Simulation summary

1. HoRhGe2 [Immm, no. 71]: DFT (r2SCAN) second-highest principal plasma energy divided by the highest 0.47, total solar absorptance of a smooth, flat surface 49 %, T_vis (daylight, 10 nm thick film) 27 %, plasmonic quality factor −ε1/ε2 at 633 nm 0.00, reflectivity at 633 nm 46 %, reflectance contrast between polarisations at 633 nm 15 points
2. Mo6B5 [Amm2, no. 38], spin-orbit: if heavy: isotropic Eliashberg theory in r²SCAN Tc from the isotropic Eliashberg equations using r2SCAN with any SOC correction applied 8.6 K
3. Ir2SnSb4Te [Pnnm, no. 58]: DFT (r2SCAN) E_f -0.42 eV per atom
4. Hf4CN3 [P-3m1, no. 164]: DFT (r2SCAN) rigidity modulus 167 GPa, tensile modulus 412 GPa
5. Ga4Al2P4S3 [Imm2, no. 44]: r²SCANh theoretical minimum direct energy gap 2.69 eV, theoretical electronic band gap Eg with SOC included 2.69 eV, mass density 3.36 g cm⁻³, energy relative to competing phases 32 meV atom⁻¹
6. tetragonal yttrium dicarbide [I4/mmm, no. 139]: rev-vdW-DF2 mass density 4.55 g cm⁻³, energy relative to competing phases 44 meV atom⁻¹, total DOS at the Fermi energy 0.26 per eV per atom; vs experiment: density 4.58 g/cm³ (X-ray density)
7. LiCo4GaO8 [P2_13, no. 198]: r²SCAN+U bulk modulus B0 200 GPa
8. Ag2HgTiS4 [Pmn2_1, no. 31]: r²SCAN+rVV10 E_f -0.63 eV per atom